At the r2SCAN level, Ag3Au2Zn9 in C2/m shows a states at the Fermi level per eV per atom of its element (Ag 4d) of 0.036, a states at the Fermi level per eV per atom of its element (Au 5d) of 0.054 and a states at the Fermi level per eV per atom of its element (Zn 3d) of 0.005.

At the r2SCAN level, Ta4MoIr5 in P4/mmm, No. 123 shows a reflectance (450 nm) of 58 %, a reflectance (550 nm) of 53 %, a reflectance (633 nm) of 48 % and a reflectance (650 nm) of 47 %.